Computed values

## TiWP2 (space group No. 164)
r2SCAN results
mean atoms-in-molecules (AIM) charge on Ti: 1.41 e
mean atoms-in-molecules (AIM) charge on W: 1.04 e
mean atoms-in-molecules (AIM) charge on P: -1.22 e

## Mn2CrGeSe6 (space group No. 146)
r2SCAN results
mean atoms-in-molecules (AIM) charge on Mn: 1.18 e
mean atoms-in-molecules (AIM) charge on Cr: 1.24 e
mean atoms-in-molecules (AIM) charge on Ge: 0.86 e
mean atoms-in-molecules (AIM) charge on Se: -0.74 e